According to LAK, YScTa2O8 in P1 (remark: doubtful: it includes the strain energy of another functional's geometry) has an E_mix (ref. YTaO4 and ScTaO4, both P21) of 8.206 meV atom⁻¹.